DFT-r2SCAN predicts that thortveitite-type Ca2As2O7 [C2/m] has an avg. NN distance at the As site (4 neighbors) of 1.688 Å. DFT-HSE06 predicts that Li<sub>3</sub>AsSe<sub>3</sub>S [Cm] has an avg. NN distance at the As site (4 neighbors) of 2.289 Å. DFT-r2SCAN gives scheelite-type LaAsO<sub>4</sub> (at 1.5 GPa) (remark: doubtful: two programs disagree under PBEsol) an avg. NN distance at the As site (4 neighbors) of 1.693 Å.